Calculated properties

compound  space group  functional  result
MgSb2O6  P42/mnm  DFT (r2SCAN)  average frequency weighted by the Mg partial VDOS 342 cm⁻¹; average frequency weighted by the Sb partial VDOS 244 cm⁻¹; average frequency weighted by the O partial VDOS 486 cm⁻¹
Er₄Rh₇Sb₆  Im3̄m, no. 229  DFT (r2SCAN)  average frequency weighted by the Er partial VDOS 95 cm⁻¹; average frequency weighted by the Rh partial VDOS 133 cm⁻¹; average frequency weighted by the Sb partial VDOS 151 cm⁻¹
Ca₂LaInTe₄  P2/m, no. 10  r2SCAN+rVV10  average frequency weighted by the Ca partial VDOS 152 cm⁻¹; average frequency weighted by the La partial VDOS 97 cm⁻¹; average frequency weighted by the In partial VDOS 70 cm⁻¹; average frequency weighted by the Te partial VDOS 87 cm⁻¹
TeO₂  C2, no. 5  DFT (r2SCAN)  average frequency weighted by the Te partial VDOS 170 cm⁻¹; average frequency weighted by the O partial VDOS 416 cm⁻¹
La₂Ta₃O₈S₂  Pnnm, no. 58  DFT (r2SCAN)  average frequency weighted by the La partial VDOS 128 cm⁻¹; average frequency weighted by the Ta partial VDOS 172 cm⁻¹; average frequency weighted by the O partial VDOS 438 cm⁻¹; average frequency weighted by the S partial VDOS 253 cm⁻¹
LiBC₂O₄F₂·2H₂O  P2₁/c, no. 14  r2SCAN+rVV10  average frequency weighted by the Li partial VDOS 360 cm⁻¹; average frequency weighted by the H partial VDOS 1691 cm⁻¹; average frequency weighted by the B partial VDOS 884 cm⁻¹; average frequency weighted by the C partial VDOS 970 cm⁻¹; average frequency weighted by the O partial VDOS 498 cm⁻¹; average frequency weighted by the F partial VDOS 346 cm⁻¹
Gd₂OSeF₂  P6₃/m, no. 176  DFT (r2SCAN)  average frequency weighted by the Gd partial VDOS 131 cm⁻¹; average frequency weighted by the O partial VDOS 409 cm⁻¹; average frequency weighted by the Se partial VDOS 142 cm⁻¹; average frequency weighted by the F partial VDOS 283 cm⁻¹
Nb₃Al₂N  P4₁32, no. 213  DFT (r2SCAN)  average frequency weighted by the Nb partial VDOS 194 cm⁻¹; average frequency weighted by the Al partial VDOS 302 cm⁻¹; average frequency weighted by the N partial VDOS 512 cm⁻¹
SrZnOSe  P6₃mc, no. 186  DFT (r2SCAN)  average frequency weighted by the Sr partial VDOS 130 cm⁻¹; average frequency weighted by the Zn partial VDOS 154 cm⁻¹; average frequency weighted by the O partial VDOS 382 cm⁻¹; average frequency weighted by the Se partial VDOS 142 cm⁻¹
Hf6Co7Al16  Fm-3m  DFT (r2SCAN)  average frequency weighted by the Hf partial VDOS 110 cm⁻¹; average frequency weighted by the Co partial VDOS 196 cm⁻¹; average frequency weighted by the Al partial VDOS 307 cm⁻¹
Eu(SCN)2  C2/c  DFT (r2SCAN)  average frequency weighted by the Eu partial VDOS 84 cm⁻¹; average frequency weighted by the C partial VDOS 750 cm⁻¹; average frequency weighted by the N partial VDOS 545 cm⁻¹; average frequency weighted by the S partial VDOS 234 cm⁻¹
ZnInMoF₆  P312, no. 149  r2SCAN+U  average frequency weighted by the Zn partial VDOS 182 cm⁻¹; average frequency weighted by the In partial VDOS 53 cm⁻¹; average frequency weighted by the Mo partial VDOS 221 cm⁻¹; average frequency weighted by the F partial VDOS 272 cm⁻¹
Sr₈Fe₂Ru₂O₁₃  C2/m, no. 12  r2SCAN+U  average frequency weighted by the Sr partial VDOS 141 cm⁻¹; average frequency weighted by the Fe partial VDOS 268 cm⁻¹; average frequency weighted by the Ru partial VDOS 203 cm⁻¹; average frequency weighted by the O partial VDOS 368 cm⁻¹
Cd₄Al₆O₁₂Te  I4̄3m, no. 217  DFT (r2SCAN)  average frequency weighted by the Cd partial VDOS 117 cm⁻¹; average frequency weighted by the Al partial VDOS 485 cm⁻¹; average frequency weighted by the O partial VDOS 481 cm⁻¹; average frequency weighted by the Te partial VDOS 110 cm⁻¹
calcite-type InBO₃  -  DFT (r2SCAN)  average frequency weighted by the In partial VDOS 172 cm⁻¹; average frequency weighted by the B partial VDOS 902 cm⁻¹; average frequency weighted by the O partial VDOS 515 cm⁻¹
CaMgIn₄S₈  R3m, no. 160  DFT (r2SCAN)  average frequency weighted by the Ca partial VDOS 207 cm⁻¹; average frequency weighted by the Mg partial VDOS 220 cm⁻¹; average frequency weighted by the In partial VDOS 113 cm⁻¹; average frequency weighted by the S partial VDOS 230 cm⁻¹
E-type Ho₂Si₂O₇  Pnma, no. 62  DFT (r2SCAN)  average frequency weighted by the Ho partial VDOS 134 cm⁻¹; average frequency weighted by the Si partial VDOS 597 cm⁻¹; average frequency weighted by the O partial VDOS 494 cm⁻¹
LaCuOS  P4/nmm  DFT (r2SCAN)  average frequency weighted by the La partial VDOS 138 cm⁻¹; average frequency weighted by the Cu partial VDOS 86 cm⁻¹; average frequency weighted by the O partial VDOS 387 cm⁻¹; average frequency weighted by the S partial VDOS 216 cm⁻¹
ordered RhTeI₀.₅Br₀.₅  Cm, no. 8  r2SCAN+rVV10  average frequency weighted by the Rh partial VDOS 170 cm⁻¹; average frequency weighted by the Te partial VDOS 136 cm⁻¹; average frequency weighted by the I partial VDOS 103 cm⁻¹; average frequency weighted by the Br partial VDOS 115 cm⁻¹
AgAuSe₄  P2/c, no. 13  DFT (r2SCAN)  average phonon frequency 128 cm⁻¹; equivalent Debye temperature for the first phonon frequency moment 246 K; width of the widest forbidden frequency range between phonon bands 7 cm⁻¹; E_ZPE 23.8 meV/atom; mass-specific isochoric heat capacity at 298 K 0.232 J/(g K)
CaBi₂Te₄  R3̄m, no. 166  r2SCAN+rVV10  average frequency weighted by the Ca partial VDOS 161 cm⁻¹; average frequency weighted by the Bi partial VDOS 70 cm⁻¹; average frequency weighted by the Te partial VDOS 91 cm⁻¹
Na₂SiO₃  Cmc2₁, no. 36  DFT (r2SCAN)  average frequency weighted by the Na partial VDOS 210 cm⁻¹; average frequency weighted by the Si partial VDOS 585 cm⁻¹; average frequency weighted by the O partial VDOS 481 cm⁻¹
SrCuCrS₃  P2₁/m, no. 11  DFT (r2SCAN)  average frequency weighted by the Sr partial VDOS 114 cm⁻¹; average frequency weighted by the Cu partial VDOS 128 cm⁻¹; average frequency weighted by the Cr partial VDOS 215 cm⁻¹; average frequency weighted by the S partial VDOS 246 cm⁻¹
CaMnP₂O₇  P1̄, no. 2  r2SCAN+U  average frequency weighted by the Ca partial VDOS 198 cm⁻¹; average frequency weighted by the Mn partial VDOS 179 cm⁻¹; average frequency weighted by the P partial VDOS 643 cm⁻¹; average frequency weighted by the O partial VDOS 514 cm⁻¹